Computed values

Within r²SCAN, Ti5Au7 (C2/m) is found to have an avg. NN distance at the Ti site (12 neighbors) of 2.875 Å.